Ga–P bond cleavage in Ga(OH)$_{2}$(H$_{2}$O)-PH$_{2}$ (a cluster model of GaP) by OH⁻ in aqueous solution, 1 further explicit water, etchant at 1 mol/L, an alternative to the lowest path found, hydrolysis by ωB97M-V/SMD//B3LYP-D4 (remark: this method missed its lab check; the metal has fewer neighbors than in many solids, so may react far more easily than its film; the metal may hold too few waters; with so few waters the separated reactants lie too high, so the etchant seems too reactive; ωB97M-V's barriers on metals are below measured ones) => Gibbs energy barrier at 25 °C (largest rise from the reactants or any minimum reached first) 109.4 kJ/mol